First-principles data

Mg4Ir10CoNiB4 [P4/m], -3.6% equibiaxial strain in (001), other strain components zero by DFT (PBEsol) => average nearest-neighbor distance 2.228 Å, shortest center-to-vertex distance in the Co coordination polyhedron 2.467 Å, longest Co–neighbour distance in the first coordination sphere 2.467 Å
ordered Ge0.5Si0.5O2 [P21], constrained to the SnSiO4 lattice by DFT (PBE) => average nearest-neighbor distance 1.679 Å, mean bond length between the Ge site and its 4 nearest neighbours 1.765 Å
boron antimonide (BSb), atomically thin sheet by DFT (PBEsol) => average nearest-neighbor distance 2.138 Å, z_max − z_min of the atomic positions 0.000 Å, a-axis length 3.704 Å, mean bond length between the Sb site and its 3 nearest neighbours 2.138 Å
CoCuSn2 [P-6m2], -3% uniaxial strain along [11-20], other dimensions held by DFT (PBE) => average nearest-neighbor distance 2.557 Å, shortest center-to-vertex distance in the Co coordination polyhedron 2.466 Å, longest Co–neighbour distance in the first coordination sphere 2.630 Å
Sn6SiO8 [P63mc], -2.4% equibiaxial strain in (0001), other strain components zero by DFT (PBEsol) => average nearest-neighbor distance 1.937 Å, shortest center-to-vertex distance in the Sn coordination polyhedron 2.066 Å, longest Sn–neighbour distance in the first coordination sphere 2.096 Å
InBNSb [P3m1], on the lattice of InBNAs by r2SCAN meta-GGA => average nearest-neighbor distance 1.835 Å, mean bond length between the Sb site and its 3 nearest neighbours 2.194 Å
BiSbSe2Te, atomically thin sheet, uniaxially strained by +2% along a shortest lattice vector by DFT (PBEsol) => average nearest-neighbor distance 2.879 Å, z_max − z_min of the atomic positions 7.134 Å, shortest center-to-vertex distance in the Te coordination polyhedron 3.131 Å, longest Te–neighbour distance in the first coordination sphere 3.217 Å, lateral strain ε_lat (in-plane) -0.609 %
Al5NP2As2 [R3m], constrained to the Ga5NP2As2 lattice by r2SCAN meta-GGA => average nearest-neighbor distance 2.253 Å, average distance from the Al site to its first coordination shell 2.320 Å
La2GaAlO6 [C2/m], +1% biaxial strain in the (001) plane, other dimensions held by DFT-LDA => average nearest-neighbor distance 2.005 Å, shortest center-to-vertex distance in the Al coordination polyhedron 1.896 Å, longest Al–neighbour distance in the first coordination sphere 1.900 Å
HfPt2SSe5, atomically thin sheet, ε_xx = +2%, other strain components zero, x ∥ shortest lattice vector by DFT (PBE) => average nearest-neighbor distance 2.527 Å, z_max − z_min of the atomic positions 3.155 Å, shortest center-to-vertex distance in the Hf coordination polyhedron 2.534 Å, longest Hf–neighbour distance in the first coordination sphere 2.758 Å
α-Ga2O3 [R-3c], +2% uniaxial strain along [0001], other dimensions held by DFT (PBEsol) => average nearest-neighbor distance 1.942 Å, shortest center-to-vertex distance in the Ga coordination polyhedron 1.942 Å, longest Ga–neighbour distance in the first coordination sphere 2.094 Å
HfZrTaO6 [P3m1], +1.12% shear strain between [11-20] and [0001] by DFT (PBE) => average nearest-neighbor distance 2.174 Å, shortest center-to-vertex distance in the Hf coordination polyhedron 2.184 Å, longest Hf–neighbour distance in the first coordination sphere 2.211 Å